## reaction Ni(EtCp)2* → Ni(EtCp)* + (EtCp)* on Ni/Si-terminated NiSi(111)
harmonic transition-state theory on r2SCAN+rVV10//rev-vdW-DF2 results
remark: the same calculation in rev-vdW-DF2 missed its lab check on barriers; only an estimate, as no saddle converged
log10 of the forward rate constant in s⁻¹ at 200 °C: 7.8
log10 of the forward rate constant in s⁻¹ at 300 °C: 8.5
log10 of the forward rate constant in s⁻¹ at 400 °C: 9.1
log10 of the reverse rate constant in s⁻¹ at 300 °C, per site at unit coverages: -18.4
reactive sticking coefficient at 300 °C (log10): 0.0

## reaction Rh(C2H4)2(Cp)* → Rh(C2H4)(Cp)* + C2H4* on Rh(111) precovered with 1.9 (Cp) per nm², 1.57 nm² surface supercell
harmonic transition-state theory on optB88-vdW//rev-vdW-DF2 results
remark: the same calculation in rev-vdW-DF2 missed its lab check on clean surfaces' barriers; only an estimate, as no saddle converged; may be too fast, as any rise to the separated fragments isn't counted
log10 of the forward rate constant in s⁻¹ at 200 °C: 4.5
log10 of the forward rate constant in s⁻¹ at 300 °C: 6.4
log10 of the forward rate constant in s⁻¹ at 400 °C: 7.7

## Mo(C$_{6}$H$_{6}$)(CO)$_{3}$* fragmentation step giving Mo(C$_{6}$H$_{6}$)(CO)$_{2}$* + CO* on an Mo(110) slab
harmonic transition-state theory on rev-vdW-DF2 results
remark: this method missed its lab check on barriers; it probably has a faster way to split
log10 of the forward rate constant in s⁻¹ at 200 °C: 8.3
log10 of the forward rate constant in s⁻¹ at 300 °C: 9.2
log10 of the forward rate constant in s⁻¹ at 400 °C: 9.8
log10 of the reverse rate constant in s⁻¹ at 300 °C, per site at unit coverages: 5.7
reactive sticking coefficient at 300 °C (log10): 0.0

## ligand dissociation step Al(L)Cl* → AlCl* + L* (L = N,N'-dimethylacetamidinate) on the Al/Ir-terminated IrAl(110) slab, Me-amd: N,N'-dimethylacetamidinate
harmonic transition-state theory on r2SCAN+rVV10//rev-vdW-DF2 results
remark: the same calculation in rev-vdW-DF2 missed its lab check on barriers
log10 of the forward rate constant in s⁻¹ at 200 °C: 9.3
log10 of the forward rate constant in s⁻¹ at 300 °C: 9.9
log10 of the forward rate constant in s⁻¹ at 400 °C: 10.3
log10 of the reverse rate constant in s⁻¹ at 300 °C, per site at unit coverages: 10.3

## Ni(tmeda)Cl$_{2}$ + AlH$_{3}$ → Ni(tmeda)Cl + AlH$_{3}$Cl with each species adsorbed on Al/Ni-terminated NiAl(110), tmeda: tetramethylethylenediamine
harmonic transition-state theory on optB88-vdW//rev-vdW-DF2 results
remark: the same calculation in rev-vdW-DF2 missed its lab check on barriers; the saddle has no imaginary mode on a rigid slab; further bonds break past the saddle
lg(k$_{f}$/s⁻¹) at 200 °C, site-normalised, unit coverages: 11.9
lg(k$_{f}$/s⁻¹) at 300 °C, site-normalised, unit coverages: 12.1
lg(k$_{f}$/s⁻¹) at 400 °C, site-normalised, unit coverages: 12.2
log10 of the reverse rate constant in s⁻¹ at 300 °C, per site at unit coverages: 0.0

## *SiHN(C(CH$_{3}$)(NCH$_{3}$))(CH$_{3}$) → *SiN(C(CH$_{3}$)(NCH$_{3}$))(CH$_{3}$) + *H on CoSi(100) (Co/Si-term.)
harmonic transition-state theory on r2SCAN+rVV10//rev-vdW-DF2 results
remark: the same calculation in rev-vdW-DF2 missed its lab check on barriers; the slab's lower magnetic state isn't used
log10 of the forward rate constant in s⁻¹ at 200 °C: 9.8
log10 of the forward rate constant in s⁻¹ at 300 °C: 10.4
log10 of the forward rate constant in s⁻¹ at 400 °C: 10.8
log10 of the reverse rate constant in s⁻¹ at 300 °C, per site at unit coverages: 13.1

## H scission step AlH$_{2}$(N(CH$_{3}$)$_{3}$)* → AlH(N(CH$_{3}$)$_{3}$)* + H* on the (110) facet of W
harmonic transition-state theory on r2SCAN+rVV10//rev-vdW-DF2 results
remark: the same calculation in rev-vdW-DF2 missed its lab check on barriers
log10 of the forward rate constant in s⁻¹ at 200 °C: 12.8
log10 of the forward rate constant in s⁻¹ at 300 °C: 12.9
log10 of the forward rate constant in s⁻¹ at 400 °C: 13.0
log10 of the reverse rate constant in s⁻¹ at 300 °C, per site at unit coverages: 10.3

## decomposition CH$_{3}$OH* → CH$_{2}$OH* + H* over Si-terminated IrSi(011), indexed with b < a < c
harmonic transition-state theory on RPBE//rev-vdW-DF2 results
log10 of the forward rate constant in s⁻¹ at 200 °C: -3.9
log10 of the forward rate constant in s⁻¹ at 300 °C: -1.1
log10 of the forward rate constant in s⁻¹ at 400 °C: 0.8
log10 of the reverse rate constant in s⁻¹ at 300 °C, per site at unit coverages: 3.0
reactive sticking coefficient at 300 °C (log10): -14.6

## bond scission of adsorbed CH$_{3}$N(CH)CH$_{3}$ that gives N(CH$_{3}$)$_{2}$* and CH* on the Al-terminated (110) surface of Al$_{3}$Ti
harmonic transition-state theory on optB88-vdW//rev-vdW-DF2 results
remark: the same calculation in rev-vdW-DF2 missed its lab check on barriers
log10 of the forward rate constant in s⁻¹ at 200 °C: 8.4
log10 of the forward rate constant in s⁻¹ at 300 °C: 9.3
log10 of the forward rate constant in s⁻¹ at 400 °C: 9.9
log10 of the reverse rate constant in s⁻¹ at 300 °C, per site at unit coverages: 1.0

## AlH(CH$_{3}$)$_{2}$(ads) → Al(CH$_{3}$)$_{2}$(ads) + H(ads) on Al-terminated γ-TiAl(110)
harmonic transition-state theory on RPBE//rev-vdW-DF2 results
remark: further bonds break past the saddle
log10 of the forward rate constant in s⁻¹ at 200 °C: 12.9
log10 of the forward rate constant in s⁻¹ at 300 °C: 13.0
log10 of the forward rate constant in s⁻¹ at 400 °C: 13.0
log10 of the reverse rate constant in s⁻¹ at 300 °C, per site at unit coverages: 10.0
reactive sticking coefficient at 300 °C (log10): 0.0

## surface reaction BHOC(CH$_{3}$)(CHC(CH$_{3}$)(O))_ads → acac_ads + BH_ads on Ru(0001), acac: acetylacetonate
harmonic transition-state theory on RPBE//rev-vdW-DF2 results
log10 of the forward rate constant in s⁻¹ at 200 °C: -1.6
log10 of the forward rate constant in s⁻¹ at 300 °C: 0.9
log10 of the forward rate constant in s⁻¹ at 400 °C: 2.7
log10 of the reverse rate constant in s⁻¹ at 300 °C, per site at unit coverages: 5.8

## bond scission of adsorbed SiI$_{3}$CH$_{3}$ that gives CH$_{3}$* and SiI$_{3}$* on the Si-terminated (110) surface of Mo$_{3}$Si
harmonic transition-state theory on rev-vdW-DF2 results
remark: this method missed its lab check on barriers
log10 of the forward rate constant in s⁻¹ at 200 °C: -3.4
log10 of the forward rate constant in s⁻¹ at 300 °C: -0.5
log10 of the forward rate constant in s⁻¹ at 400 °C: 1.5
log10 of the reverse rate constant in s⁻¹ at 300 °C, per site at unit coverages: -2.1
reactive sticking coefficient at 300 °C (log10): -0.1